Calculated properties

Q: What does r²SCAN give for Al substituting for In in InGa3As2Sb2 (space group C2) (1 in 4)?
A: The ΔE_sub is -0.3 eV.

Task: estimate the r²SCAN+rVV10 result for tetragonal Ta₈Rh₂GaSn (space group P422, No. 89).
Answer: DOS near EF (about ±0.4 eV) 0.811 states/eV per atom

Q: What does OFR2 give for Ga6N3P2As (space group Pm)?
A: The DOS near EF (about ±0.4 eV) is 0.033 states/eV per atom.

Q: What does PBEsol give for the orthorhombic Au₂GaSn₂(010) surface (space group Cmc2₁, No. 36) (t_film = 13.0 Å)?
A: The workfunction is 4.2 eV.

Q: What does HSE06 give for monoclinic BeCdHgTe₃ (space group Cm, No. 8)?
A: The volume per atom is 30 A^3/atom.

Task: estimate the PET-OMAD-S (machine-learned potential) result for monoclinic Pt₈PdCu₂ (space group C2/m, No. 12).
Answer: lowest q = 0 optical phonon frequency ν_opt (minus sign if imaginary) 76.57 cm^-1

Task: estimate the r²SCAN result for tetragonal Mo₈C₃P (space group P422, No. 89).
Answer: volume per atom 12 A^3/atom

Q: What does optPBE-vdW give for a neutral Co monovacancy (site 1 of 2) in monoclinic MoRu₇Co₂ (space group Cm, No. 8) (supercell of 30 atoms)?
A: The DOS near EF (about ±0.4 eV) is 1.089 states/eV per atom.

Task: estimate the vdW-DF3-opt2 result for Au at the Sb position in famatinite Cu₃SbS₄ (1 out of 4).
Answer: DOS near EF (about ±0.4 eV) 0.415 states/eV per atom

Q: What does HSE12 give for a neutral Sn vacancy (next to 6 S) in a sheet of Sn2PtS5Se (27-atom cell) (remark: doubtful)?
A: The valence band maximum below the vacuum level is 6.2 eV.

Q: What does PBEsol give for trigonal ordered Cs₀.₅Rb₀.₅CdP (space group P-3m1, No. 164)?
A: The lowest q = 0 optical phonon frequency ν_opt (minus sign if imaginary) is 43.36 cm^-1.

Task: estimate the MS1 result for neutral interstitial As in monoclinic In₆NPAs₄ (space group Pm, No. 6) (supercell size: 24 atoms, reference: pure elements) (remark: doubtful: it includes the strain energy of another functional's geometry).
Answer: formation enthalpy 1.3 eV

Q: What does PBEsol+D3(BJ) give for the tetragonal SrAgGe₃(100) surface (space group I4mm, No. 107) (t_film = 9.1 Å) (remark: doubtful)?
A: The DOS near EF (about ±0.2 eV) is 0.281 states/eV per atom.

Task: estimate the MS-B86bl result for the rhombohedral Rb₄PtAs₂(11-20) surface (space group R-3m, No. 166) (t_film = 14.5 Å).
Answer: workfunction 1.9 eV

Task: estimate the HSE06 result for Mg at the Zr position in tetragonal ZrS (space group P4/nmm, No. 129) (1 out of 16).
Answer: DOS near EF (about ±0.4 eV) 0.406 states/eV per atom

Q: What does HSE06 give for a (010) film of In5Ge (about 8 Å thick, with Al for the outermost In)?
A: The workfunction is 4.1 eV.

Task: estimate the r²SCAN result for BaMgIn3Ga (space group P3m1).
Answer: enthalpy of formation -0.4 eV atom⁻¹

Task: estimate the HSE06 result for the cubic AuCu(110) surface (space group Pm-3m, No. 221) (t_film = 8.6 Å).
Answer: calculated energy band gap 0.0 eV

Task: estimate the r²SCAN result for Mg3ZrIr4 (space group P4/mmm).
Answer: DOS near EF (about ±0.4 eV) 0.366 states/eV per atom

Task: estimate the MACE-MPA-0 (machine-learned potential) result for a neutral As monovacancy in tetragonal RbMnAs (space group P4/nmm, No. 129) (supercell size: 24 atoms, reference: pure elements).
Answer: formation enthalpy 2.8 eV

Task: estimate the PBEsol result for a neutral Co vacancy in BaCoO2 (space group P3121) (36-atom cell, from the pure elements).
Answer: formation enthalpy -0.2 eV

Task: estimate the r²SCAN+D3(BJ)-ATM result for a 2D sheet of monoclinic Pd₂GeO₆ (space group C2/m, No. 12) (N = 3 layers).
Answer: CBM depth below vacuum 6.5 eV

Task: estimate the MACE-MPA-0 (machine-learned potential) result for the monoclinic ordered NaCl₀.₈Br₀.₂(010) surface (space group C2/m, No. 12) (t_film = 8.0 Å).
Answer: surface energy per unit area 0.3 J/m²

Task: estimate the LDA result for the (100) surface of AuAg2In (space group I4/mmm) (8.2 Å film) (remark: doubtful: it includes the strain energy of another functional's geometry).
Answer: surface energy per unit area 1.2 J/m²